Computed values

Compound & Space group & Theory & Result & measured \\
\hline
ZnSO$_4$ & C222$_1$ & HSE06 & formation energy per atom -1.5 eV atom⁻¹ & ZnSO4 (orthorhombic, Pnma): formation enthalpy -978.2 kJ/mol (298 K) \\
Zn$_3$In$_2$S$_6$ & P3m1 & r²SCAN+rVV10 & volumetric mass density 4.41 g/cm3; signed distance to the hull of all other phases (positive above) 73 meV/atom; atomization energy per atom 3.43 eV atom⁻¹ & Zn3In2S6 (hexagonal): density 4.31 g/cm³ (calculated from lattice parameters) \\